First-principles data

1. triclinic Cu₈ZrSi₃S₁₂ (space group P1): B3LYP theoretical bandgap 2.52 eV
2. monoclinic OsSbS (space group P2₁/c): G0W0 with spin-orbit coupling theoretical bandgap 1.53 eV [expt.: band gap 1.2 eV (thermal gap, from data above 700 K, resistivity vs temperature)]
3. triclinic Ag₈CuAs₇Se₁₆ (space group P1̄): r2SCANh theoretical bandgap 0.00 eV
4. tetragonal TiSn₂O₆ (space group P4₂/mnm), start: r²SCAN: GW (G₀W₀@r2SCAN) theoretical bandgap 3.97 eV
5. trigonal CaCrTeO₆ (space group P312): HSE06 theoretical bandgap 2.76 eV
6. triclinic ordered Hg₀.₁₂₅Cd₀.₈₇₅GaPS (space group P1): r2SCANh theoretical bandgap 2.16 eV
7. orthorhombic BaGeN₂ (space group Cmce): r2SCAN theoretical bandgap 2.70 eV
8. Sr2MnSbO6 (space group I4/m): HSE06 theoretical bandgap 1.98 eV